First-principles data

r2SCAN on HSE06 geometries predicts that the complex formed by nitrogen replacing oxygen and an aluminum vacancy in θ-Al2O3 (q = +1, S = 1/2, Al site (4 O neighbors, d_avg = 1.77 Å) and O site (3 Al neighbors, d_avg = 1.83 Å), point group ~C1) has a net spin on all the Al atoms of 0.03 electrons, a net spin on all the N atoms of 0.72 electrons and a net spin on all the O atoms of 0.25 electrons.